Computed values

Within PBEsol on HSE06 geometries, a niobium–strontium defect pair (Nb_{Hf}–Sr_{Hf}) in monoclinic HfO2 (charge 0, spin 1/2, about C1 symmetry, nucleus: O with 2 Hf at 2.03 to 2.09 Å, 1 O at 2.08 Å and 1 Sr at 2.37 Å, with the most spin) (remark: this charge is never the stable one) is found to have an isotropic ¹⁷O HFCC of -36.5 MHz, a ¹⁷O anisotropic hfi parameter (A∥ − a)/2 of -74.8 MHz, a ¹⁷O NQCC of -7.00 MHz and a spin-up minus spin-down electron count in the atom's Voronoi cell of 0.472 electrons.